{"compound": "Ag4GaSn", "space_group": "C2/m, no. 12", "method": "hybrid DFT (HSE06)", "density of states within about 0.4 eV of the Fermi level [states/eV per atom]": 0.259}
{"compound": "Mg2PdPt", "space_group": "Cmmm, no. 65", "system": "neutral platinum-site vacancy (V_Pt), relative to the pure elements, supercell of 32 atoms", "method": "hybrid DFT (HSE06)", "remark": "doubtful: it includes the strain energy of another functional's geometry", "formation energy [eV]": 2.37}
{"compound": "Ca5Zn3", "space_group": "Fmmm, no. 69", "system": "substitutional gallium on the zinc site (Ga_Zn) (site 2 of 3), sublattice concentration 1/12", "method": "r²SCAN+SOC", "density of states within about 0.4 eV of the Fermi level [states/eV per atom]": 0.811}
{"compound": "AsCdCs", "system": "thin (100)-oriented layer, thickness ≈ 9 Å, indices referred to the ordered cell", "method": "hybrid DFT (HSE06)", "computed smallest direct gap [eV]": 1.053}
{"compound": "S7Se3Sn4Zr", "space_group": "P3m1, no. 156", "system": "substitutional phosphorus on the selenium site (P_Se) (site 1 of 3), sublattice concentration 1/9", "method": "vdW-DF-cx", "remark": "doubtful: it includes the strain energy of another functional's geometry", "substitution energy [eV]": 1.80}
{"compound": "Ag2BaSSiTe3", "space_group": "Cm, no. 8", "system": "substitutional antimony on the silicon site (Sb_Si), sublattice concentration 1/4", "method": "DFT-PBEsol", "substitution energy [eV]": 1.23}
{"compound": "BaIr2Sn2", "space_group": "I4/mmm", "method": "hybrid DFT (HSE06)", "computed band gap [eV]": 0.00}
{"compound": "AgCsMgS2", "space_group": "Cmme, no. 67", "system": "neutral magnesium on the silver site (Mg_Ag), relative to the pure elements, supercell of 30 atoms", "method": "MACE-MPA-0 (machine-learned potential)", "formation energy [eV]": -0.08}
{"compound": "Cd3Hg2S6Zn", "space_group": "P3m1, no. 156", "method": "AM05", "computed widest gap near the Fermi level [eV]": 0.348, "computed gap between filled and empty levels [eV]": 0.348}
{"compound": "PbPd7Sn7", "space_group": "Pm, no. 6", "method": "DFT (r2SCAN)", "density of states within about 0.4 eV of the Fermi level [states/eV per atom]": 0.366, "energy of mixing from Pd7Sn8 and Pd7Pb8 in the P2/m structure [meV/atom]": 9.170}
{"compound": "AlCo3NbNi3", "space_group": "Amm2, no. 38", "system": "substitutional germanium on the aluminum site (Ge_Al), sublattice concentration 1/4", "method": "DFT-PBEsol", "substitution energy [eV]": 0.65}
{"compound": "Sb2TaZr5", "space_group": "C2/c, no. 15", "system": "substitutional lead on the antimony site (Pb_Sb), sublattice concentration 1/8", "method": "r²SCAN+SOC", "remark": "doubtful: it includes the strain energy of another functional's geometry", "substitution energy [eV]": 1.16}